Computed values

crystal; symmetry; functional; remark; computed VBM–CBM gap [eV]
AlB2N3; Cm; HSE06; -; 4.02
Cu2 Mo1 Rh1; P4/mmm, #123; HSE06; doubtful: it relaxed to a cell whose proportions differ from the given one's by over 8%; 0.00